We ran r2SCAN+SOC on ordered AgIn$_{0.5}$Ga$_{0.5}$O$_2$ [P$\bar{3}$m1] and found that its valence spin splitting is 0.00 meV, its valence spin splitting coefficient α is 0.00 eV Å, its conduction spin splitting is 0.00 meV and its conduction spin splitting coefficient α is 0.00 eV Å.
When LiAcRuH$_6$ [P$\bar{6}$m2] is calculated with r2SCAN+SOC, the valence spin splitting is 300 meV, the valence spin splitting coefficient α is 0.96 eV Å and the conduction spin splitting is 110 meV.
We ran r2SCAN+SOC on C$_{11}$H$_{17}$N$_3$O$_4$S [P$\bar{1}$] and found that its valence spin splitting is 0.00 meV, its valence spin splitting coefficient α is 0.00 eV Å, its conduction spin splitting is 0.00 meV and its conduction spin splitting coefficient α is 0.00 eV Å.
When Rb$_2$Zn$_3$GeP$_4$ [C222] is calculated with r2SCAN+SOC, the valence spin splitting is 0.00 meV and the conduction spin splitting is 0.00 meV.
We ran r2SCAN+SOC on potassium tetrabromoplatinate(II) [P4/mmm] and found that its valence spin splitting is 0.00 meV, its valence spin splitting coefficient α is 0.00 eV Å, its conduction spin splitting is 0.00 meV and its conduction spin splitting coefficient α is 0.00 eV Å.
We ran r2SCAN+SOC on CsCl-type cesium auride and found that its valence spin splitting is 0.00 meV, its valence spin splitting coefficient α is 0.00 eV Å, its conduction spin splitting is 0.00 meV and its conduction spin splitting coefficient α is 0.00 eV Å.
We ran r2SCAN+SOC on SnSeS [C2/m] and found that its valence spin splitting is 0.00 meV, its valence spin splitting coefficient α is 0.00 eV Å, its conduction spin splitting is 0.00 meV and its conduction spin splitting coefficient α is 0.00 eV Å.
When Pa$_2$H$_4$Te$_3$ [C2/m] is calculated with r2SCAN+SOC, the valence spin splitting is 0.00 meV, the valence spin splitting coefficient α is 0.00 eV Å, the conduction spin splitting is 0.00 meV and the conduction spin splitting coefficient α is 0.00 eV Å.